Crystal; Case; Functional; Remark; ¹¹⁹Sn isotropic hyperfine parameter [MHz]; A_dip(¹¹⁹Sn) (A∥ = A_iso + 2A_dip) [MHz]
tetragonal rutile SnO2; tin monovacancy, charge -1, spin 1/2, about C1 symmetry, nucleus: Sn with 6 O at 2.01 to 2.39 Å, 2.39 Å from the atom with the most spin; PBEsol on HSE06 geometries; "the state is in doubt; the isotropic part lacks core polarization"; 129; 1.33